First-principles data

Compound; Space group; Case; Method; E_surf [J/m²]
barium scandium protactinium oxide (Ba2ScPaO6); Fm-3m, cubic; (210) face; r2SCAN; 1.16